Calculated properties

* wurtzite Al0.83Sc0.17N with Lu on 2.08% of the cation sites, stress-free, one quasi-random Al39Sc8LuN48 cell, single domain: DFT (LDA) (remark: the same calculation in r2SCAN+rVV10 missed its lab check) piezoelectric constant d33 13.2 pm/V, piezoelectric constant d31 -5.1 pm/V, piezoelectric constant d15 -3.3 pm/V, piezoelectric constant d33,f of a clamped film (along c) 8.12 pm/V
* Mo(110) slab with a p(2×1) array of O adatoms in threefold-coordinated hollows (½ monolayer), Si atom (in C6H15O3Si; bonded to 3 O, and to O of the surface) of reacted Si(OEt)4 (split into C6H15O3Si (on Mo and O) and C2H5O (on Mo)), coverage 0.89 per nm²: RPBE ΔSCF on r2SCAN+rVV10 geometries (remark: not checked against measurements; other products may be lower) core-level Si 2p3/2 binding-energy shift (relative to Si bonded to 4 O in gaseous Si(OEt)4, after adding the adsorbate-free surface's work function) 0.06 eV